Within DFT (PBEsol), Cs2CuBrCl6 (I4/mmm) (remark: doubtful) is found to have an average high-frequency dielectric constant of 9.138 and a static refractive index n(0) averaged over directions of 3.023.
Within SOGGA, RbScHgF6 (P312) is found to have an average high-frequency dielectric constant of 2.268 and a static refractive index n(0) averaged over directions of 1.506.
ordered CsCaP0.5As0.5 (P4mm) was studied in DFT (PBEsol), where its average high-frequency dielectric constant equals 6.163 and its static refractive index n(0) averaged over directions equals 2.482.
Cs2NaLaBr4Cl2 (I4/mmm) was studied in DFT (PBEsol), where its average high-frequency dielectric constant equals 3.000, its static refractive index n(0) averaged over directions equals 1.732 and its refractive index difference ne − no equals -0.027.
Within DFT (PBEsol), ordered Cs0.5Rb1.5PdH2 (Amm2) (remark: doubtful) is found to have an average high-frequency dielectric constant of 5.338 and a static refractive index n(0) averaged over directions of 2.310.
In experiments on AlP (F-43m), the electronic permittivity is 7.5 (sphalerite, derived from refractive index measurements) and the refractive index is 3 (zincblende, 300 K). Within DFT (PBEsol), zinc-blende AlP (F-43m) is found to have an average high-frequency dielectric constant of 8.320, a static refractive index n(0) averaged over directions of 2.884 and a refractive index difference ne − no of 0.000.
Within r²SCAN+D3(BJ)-ATM, Zn2GaPN4 (Pmn2_1) is found to have an average high-frequency dielectric constant of 5.058 and a static refractive index n(0) averaged over directions of 2.249.
Within DFT (PBEsol), YLuF6 (Fm-3m) is found to have an average high-frequency dielectric constant of 2.008, a static refractive index n(0) averaged over directions of 1.417 and a refractive index difference ne − no of 0.000.
Ga3Al3P2As4 (Pmm2) was studied in SG4 (remark: doubtful), where its average high-frequency dielectric constant equals 10.81 and its static refractive index n(0) averaged over directions equals 3.288.
magnesium diazide (MgN6) (Fddd) was studied in DFT (PBEsol) (remark: doubtful: it relaxed to a cell whose proportions differ from the given one's by over 8%), where its average high-frequency dielectric constant equals 2.303 and its static refractive index n(0) averaged over directions equals 1.518.
Within r2SCAN meta-GGA, Pb4TeSO10 (Cm) is found to have an average high-frequency dielectric constant of 4.128 and a static refractive index n(0) averaged over directions of 2.032.
Ca3SO5 (Imm2) was studied in DFT (PBEsol), where its average high-frequency dielectric constant equals 3.907 and its static refractive index n(0) averaged over directions equals 1.977.
FrAgSnCl5F (P1) was studied in DFT (PBEsol), where its average high-frequency dielectric constant equals 2.868 and its static refractive index n(0) averaged over directions equals 1.693.
CuAgAs2O4 (P1) was studied in DFT (PBEsol), where its average high-frequency dielectric constant equals 4.937 and its static refractive index n(0) averaged over directions equals 2.222.
Within DFT (PBEsol), ordered CsI1.5Br0.5 (Cm) is found to have an average high-frequency dielectric constant of 4.094 and a static refractive index n(0) averaged over directions of 2.023.
Within N12, Cs2SiH6 (Fm-3m) is found to have an average high-frequency dielectric constant of 2.993, a static refractive index n(0) averaged over directions of 1.730 and a refractive index difference ne − no of 0.000.